First-principles data

[PBE+D3(BJ)] S2 Sn1 [P63/mmc, #194]: energy relative to the I4/m phase = 163.1 meV/atom
[PBEsol] Cd2 Hg1 S3 [Imm2, #44] (remark: without LO-TO splitting): highest Γ-point phonon frequency = 290 cm-1
[LDA] Sr2GaTaO6 [P4/mcc] (remark: doubtful: it includes the strain energy of another functional's geometry): heat of formation = -3.12 eV atom⁻¹
[PET-MAD-S 1.6 (machine-learned potential)] ordered In0.5Ga0.5P0.5Sb0.5 [Pmm2, #25]: average volume per atom = 27.1 Å³/atom